Computed values

Hg1 Li1 Mg4 Si1 in P4/mmm, no. 123 | r2SCAN, from the optical spectrum | Drude plasma frequency: 4.12 eV
wurtzite BeS | HSE06 hybrid DFT | calculated minimum direct band gap: 6.24 eV
Ga2 Mg1 N2 in R3̄m, no. 166 | HSE06 hybrid DFT | calculated minimum direct band gap: 2.75 eV | mass density: 5.48 g/cc | formation energy with respect to competing phases: 7 meV/atom
Al3 Be1 Co4 Fe4 Si4 in P4̄3m, no. 215 | r2SCAN meta-GGA | formation energy from the elements: -0.39 eV/atom